InGaZnO4 (amorphous, quench rate = 3 K/ps), O atom (bonded to 3 In and 1 Zn at 2.11 to 2.17 Å), quenched sample no. 3, free of defects | LAK on r2SCAN geometries (remark: such values missed their lab check; a learned potential made the glass) | quadrupole coupling C_Q of ¹⁷O: 3.31 MHz